antiparallel bilayer of WS2 in AbA CbC stacking, sites labeled bottom to top, uppercase for anions and lowercase for cations by rev-vdW-DF2 with spin-orbit coupling (remark: not checked against measurements) => E_v(Γ) vs. top-surface vacuum level -5.582 eV, layer-resolved VBM weight (layer 1, numbered bottom to top) 50 %, layer-resolved VBM weight (layer 2, numbered bottom to top) 50 %, energy of the conduction band bottom at 0.53 of the Γ-to-K line with the top-side vacuum level set to zero -4.182 eV, wavefunction weight on layer 1 from the bottom at the conduction band edge E_c 50 %, wavefunction weight on layer 2 from the bottom at the conduction band edge E_c 50 %
a 4-layer stack of WSe2 in AbA CaC AbA BcB stacking, sites lettered from the bottom, anions in capitals by HSE06 on r2SCAN+rVV10 geometries (remark: not checked against measurements) => E_v(Γ) vs. top-surface vacuum level -5.319 eV, layer-resolved VBM weight (layer 1, numbered bottom to top) 7 %, layer-resolved VBM weight (layer 2, numbered bottom to top) 32 %, layer-resolved VBM weight (layer 3, numbered bottom to top) 45 %, layer-resolved VBM weight (layer 4, numbered bottom to top) 16 %, energy of the conduction band bottom at 0.53 of the Γ-to-K line with the top-side vacuum level set to zero -3.629 eV
5L-MoS2 in the AbA-BcB-AbA-BcB-AbA configuration, sites labeled bottom to top, uppercase for anions and lowercase for cations by rev-vdW-DF2 (remark: not checked against measurements) => E_v vs. top-surface vacuum level -5.489 eV, CB edge position vs. top vacuum level -4.540 eV